Calculated properties

1. Y2PtCuAl4 [Amm2]: r²SCAN E_form -0.80 eV/atom
2. YScPdAu [F-43m]: r²SCAN Y 4d electron count per atom (filled states) 2.2, band center ε_4d − E_F of occupied Y states -2.66 eV, Sc 3d electron count per atom (filled states) 1.7, band center ε_3d − E_F of occupied Sc states -2.18 eV, Pd 4d electron count per atom (filled states) 9.3, band center ε_4d − E_F of occupied Pd states -3.29 eV
3. Hg3TaSe2F6 [C2/m]: HSE06 largest absolute integrated magnetization in any Hg atomic sphere 0.24 μB, largest absolute integrated magnetization in any Se atomic sphere 0.14 μB
4. Tl2(OH)Cl [P21/m]: r²SCAN+rVV10 E_form -1.00 eV/atom
5. Ti2ZnIn [P4/mmm]: r²SCAN resistivity–mean free path product along the worst axis 55.1 ×10⁻¹⁶ Ω m²
6. Ba2Ag5In5 [Pmmm]: r²SCAN average volume of barium atoms by Bader partitioning 29.0 Å3, average volume of silver atoms by Bader partitioning 24.6 Å3, average volume of indium atoms by Bader partitioning 24.9 Å3
7. TiPd14In [P4/mmm]: r²SCAN mean Bader charge on titanium atoms 1.62 e, mean Bader charge on palladium atoms -0.18 e, mean Bader charge on indium atoms 0.89 e
8. Tl3NiMn2Cl9 [P-3m1]: r²SCAN+U centre of gravity of the occupied Mn 3d states with respect to the top of the valence band -2.41 eV, Cl 3p electron count per atom (filled states) 5.6, centre of gravity of the occupied Cl 3p states with respect to the top of the valence band -1.74 eV
9. MgHgS2 [Cm]: r²SCAN formation energy relative to the convex hull 36 meV atom⁻¹, atomisation energy per atom 2.94 eV/atom, ρ_calc 4.95 g/cc, formation energy with SOC -0.930 eV/atom
10. CsBiZn2Cl8 [R-3]: r²SCAN+rVV10 formation energy relative to the convex hull 21 meV atom⁻¹, atomisation energy per atom 2.96 eV/atom, ρ_calc 3.82 g/cc, formation energy with SOC -1.493 eV/atom
11. PtIrTe3 [R-3m]: r²SCAN+rVV10 resistivity–mean free path product along the worst axis 34.0 ×10⁻¹⁶ Ω m²
12. La4AsPTe2 [P2/m]: r²SCAN+rVV10 shortest La–P bond length 3.00 Å, shortest La–As bond length 3.04 Å, shortest La–Te bond length 3.26 Å
13. LaAuSnS [R-3m]: r²SCAN+rVV10 ⟨ε_2^inter⟩ (800–2500 nm) 14
14. Sc3Mg2Ga4 [C2/m]: r²SCAN plasma frequency 3.51 eV, rms band velocity at the Fermi level 4.26 ×10⁵ m/s, resistivity–mean free path product (ρλ) 18.2 ×10⁻¹⁶ Ω m², minimum plasma energy ħω_p 3.18 eV, largest principal value of ω_p 3.99 eV, resistivity scaling figure of merit ρλ for the best axis 14.7 ×10⁻¹⁶ Ω m²
15. Y12ScC7 [R-3]: r²SCAN (remark: metallic, and in good metals electrons carry most of the heat) Pugh's ratio B/G 1.49, longitudinal sound velocity v_L 5.54 km/s, shear sound velocity 3.30 km/s, mean sound velocity v_m 3.65 km/s, T_D 390 K, theoretical minimum κ_L 0.87 W m⁻¹ K⁻¹
16. Pb2BiFeO6 [C2/m]: r²SCAN+U shortest Fe–O bond length 1.99 Å, shortest Bi–O bond length 2.10 Å, shortest Pb–O bond length 2.57 Å